Simulation summary

r2SCAN run on SiC (silicon carbide) (F4̄3m), C vacancy at the perfect screw dislocation, Burgers vector 1/2⟨110⟩, line along ⟨110⟩, core structure: glide set, reconstructed with a double period, one defect per 12.3 Å of line (remark: not checked against measurements) finished: (+2/+1) transition level above the bulk valence band maximum for the defect at the dislocation core = 0.68 eV, (+1/0) transition level above the bulk valence band maximum for the defect at the dislocation core = 1.05 eV, (0/-1) transition level above the bulk valence band maximum for the defect at the dislocation core = 1.68 eV, ε(+2/+1) − E_VBM in the bulk = 1.31 eV, ε(+1/0) − E_VBM in the bulk = 1.53 eV